- a-In-Ga-Zn-O (In:Ga:Zn = 1:3:6) containing an O_i defect, at a site where it rests at charge 0 as a peroxide ion, with O bonded to Ga at 1.92 Å, Zn at 2.02 Å, and O bonded to Zn at 2.05 Å, Zn at 2.06 Å, In at 2.65 Å, Fermi level at the conduction band minimum, against ½O2: DD-PBE0 (remark: a learned potential made the glass; not checked against measurements, and a related check on crystals missed; one site in one model) E^f (q = 0) 1.17 eV, E^f (q = -2) -2.05 eV
- Mo(110) with adsorbed SiF(CH3)2: optB88-vdW//rev-vdW-DF2 (remark: the same calculation in rev-vdW-DF2 missed its lab check) formation energy relative to CH4(g), SiH4(g), HF(g) and H2(g) -2.06 eV
- single Cl-for-O substitution in a low-density model of amorphous InGaZnO4 at 4.75 g/cm³, averaged over sites, Fermi level at E_C, chemical potentials from ½Cl2 and ½O2: HSE06 (remark: a learned potential made the glass; not checked against measurements; some of its traps are shallow in r2SCAN, and may ionise in a larger cell) E^f (q = -1) 1.70 eV
- chain-C6 adsorbed on Al/Ni-terminated NiAl(110), chain-C6: a chain of bare carbon atoms: r2SCAN+rVV10//rev-vdW-DF2 (remark: the same calculation in rev-vdW-DF2 missed its lab check) formation energy relative to CH4(g) and H2(g) 12.66 eV
- CHNH2 adsorbed on the Al/Sc termination of Al3Sc(111): rev-vdW-DF2 (remark: this method missed its lab check) ΔE_form with CH4, NH3 and H2 gases as the energy reference 0.67 eV
- an interstitial N2 molecule in amorphous Ga-Zn oxide (Ga:Zn = 2:1), at a site beside a void where it rests at charge 0 as an N2 molecule, with N bonded to no metal, and N bonded to Zn at 2.50 Å, Fermi level at the conduction band minimum, against N2 gas: HISS (remark: a learned potential made the glass; not checked against measurements; without dispersion; one site in one model) E^f (q = 0) 1.02 eV
- Ir(111) with adsorbed CH3C(O)2CHC(CH3)O: rev-vdW-DF2 (remark: this method missed its lab check) ΔE_form with CH4, H2O and H2 gases as the energy reference 4.80 eV
- Cl_O in a-In2O3, replacing O that was bonded to In at 2.05, 2.11, 2.20 and 2.23 Å, Fermi energy at the conduction band edge, with respect to ½Cl2 and ½O2: r2SCAN (remark: a learned potential made the glass; not checked against measurements; one site in one model; the ion has left its site, so it's more like an interstitial near a neutral vacancy; in a larger cell the conduction band may take its electrons) E^f (q = -1) 4.09 eV
- N(CH3)2 adsorbed on Si-terminated HfSi(210) (axes b < c < a): optB88-vdW//rev-vdW-DF2 (remark: the same calculation in rev-vdW-DF2 missed its lab check) ΔE_form with CH4, NH3 and H2 gases as the energy reference 0.87 eV
- Al(acac)Cl adsorbed on Al/Co-terminated CoAl(110), acac: acetylacetonate: RPBE//rev-vdW-DF2 (remark: the same calculation in rev-vdW-DF2 missed its lab check; the program warned about an electronic state) formation energy referenced to solid Al and gas-phase CH4, H2O, HCl and H2 3.35 eV
- Pt(111) with adsorbed CH2CHCHC: optB88-vdW//rev-vdW-DF2 (remark: the same calculation in rev-vdW-DF2 missed its lab check) formation energy relative to CH4(g) and H2(g) 3.54 eV
- CHNH adsorbed on Si-terminated PtSi(011) (axes b < a < c): optB88-vdW//rev-vdW-DF2 (remark: the same calculation in rev-vdW-DF2 missed its lab check) ΔE_form with CH4, NH3 and H2 gases as the energy reference 1.43 eV
- a-In-Ga-Zn-O (In:Ga:Zn = 2:1:2) containing an O_i defect, at a site where it rests at charge 0 as a peroxide ion, with O bonded to Zn at 1.99 Å, Zn at 1.99 Å, and O bonded to Zn at 1.96 Å, In at 2.24 Å, Fermi level at the conduction band minimum, against ½O2: HSE06 (relaxed in HSE06) (remark: a learned potential made the glass; not checked against measurements, and a related check on crystals missed; one site in one model; the glass itself moved as HSE06 relaxed it) E^f (q = 0) 0.44 eV
- Ru(cyclo[C(CH2CH2)CHCHCHCHCH]) on the Ru(10-15) surface: r2SCAN+rVV10//rev-vdW-DF2 (remark: the same calculation in rev-vdW-DF2 missed its lab check) formation energy relative to Ru(s), CH4(g) and H2(g) 5.96 eV
- Rh(111) with adsorbed BO: rev-vdW-DF2 (remark: this method missed its lab check) ΔE_form with BH3, H2O and H2 gases as the energy reference -2.12 eV
- CH3CH2C adsorbed on Si-terminated ZrSi2(021) (axes c < a < b): optB88-vdW//rev-vdW-DF2 (remark: the same calculation in rev-vdW-DF2 missed its lab check) formation energy relative to CH4(g) and H2(g) 1.95 eV